Compound; Space group; Case; Functional; Remark; Result
LaAlWO6; P312, trigonal; -; PET-OMat-S (machine-learned potential); -; V/N 13.2 Å3/atom
wurtzite BP; -; [1-100]–[11-20] shear strain: +2.25%; HSE06; -; "avg. NN distance r_NN 1.942 Å; distance from phosphorus to the closest atom in its first coordination shell 1.942 Å; maximum distance from P to its first-shell neighbors 1.973 Å"
GaAlSTeSe; P1, triclinic; -1.5% biaxial strain parallel to (100), zero out-of-plane strain; B3PW91; -; "onset of the high-absorption region (α ≥ 10/μm) 3.710 eV; reflectivity R(λ = 589 nm) 19.87 %; 589 nm refractive index 2.608; optical extinction coefficient at a wavelength of 589 nm 0.000; 193 nm refractive index 2.813; optical extinction coefficient at a wavelength of 193 nm 2.122"
Cd4ZnSeTe4; R3m; -; r2SCANh; -; calculated band gap 1.39 eV
Nb2ZrTaW4Si4; Amm2, orthorhombic; -; optB88-vdW; -; enthalpy of formation -0.28 eV atom⁻¹
NdPt2Zn3; P6/mmm, hexagonal; -; PET-OMat-S (machine-learned potential); -; "Hill-averaged shear modulus G_H 44.70 GPa; polycrystalline Young's modulus (Hill) 118.0 GPa; elastic tensor component C11 161.2 GPa; elastic tensor component C12 72.90 GPa; elastic tensor component C13 78.31 GPa; elastic tensor component C33 214.1 GPa"
Zr3N2; R-3c, rhombohedral; -; GGA-PBEsol; -; V/N 14.1 Å3/atom
Sc3CuO; Cmcm, orthorhombic; under uniaxial strain of +2% in the [100] direction; OFR2; -; density of states within about 0.2 eV of the Fermi energy 0.880 states/eV per atom
Cs2UO2Br4; C2/m, monoclinic; -; r²SCAN; -; enthalpy of formation -2.38 eV atom⁻¹
MoAl5; P321, trigonal; -; SCAN; doubtful: it includes the strain energy of another functional's geometry; enthalpy of formation -0.27 eV atom⁻¹
Co2Ga2Se5; P-3m1; -; optB88-vdW; doubtful; density of states within about 0.2 eV of the Fermi energy 0.374 states/eV per atom
NiIn5; P4/mmm, tetragonal; -; MACE-MPA-0 (machine-learned potential); -; V/N 23.4 Å3/atom